Simulation summary

Cs2HfF6 (#164) by rev-vdW-DF2 (remark: without LO-TO splitting) => highest-frequency Γ mode without LO–TO splitting 574 cm-1